Calculated properties

Formula, Symmetry, System, Functional, Remark, Result
NbTaNa₂O₆, "R-3, No. 148", -, DFT (PBE), -, computed E_g 2.29 eV
"cobalt(II,III) oxide", "Fd-3m, No. 227", -0.75% uniaxial strain along [001], PET-MAD-S 1.6 (machine-learned potential), -, ΔE vs. the undeformed cell 0.099 meV per atom; uniaxial tensile stress (negative in compression) -0.528 GPa
WV₂NbSi₈, "Pmmm, No. 47", -, DFT (PBE), -, electronic DOS in a window of about ±0.4 eV centered on the Fermi energy 0.344 states/eV per atom
ZnCa₅O₆, "P-6m2, No. 187", +3% biaxial strain in the (0001) plane, DFT (PBE), -, computed E_g^dir 2.403 eV
ZrSi, Fm-3m, -, DFT-LDA, -, bulk modulus B 127 GPa
SnSiO₄, "Cc, No. 9", -, MACE-MPA-0 (machine-learned potential), without LO-TO splitting, highest-frequency Γ mode without LO–TO splitting 1033 1/cm
HfMoN2, P-6m2, "+2% biaxial strain in the (0001) plane, other dimensions held", DFT (PBEsol), -, lowest optical phonon frequency at Γ (imaginary shown as negative) 60.83 1/cm
Zn₂CrTe₃, "Imm2, No. 44", at 6 GPa, DFT (PBEsol), -, computed E_g 0.00 eV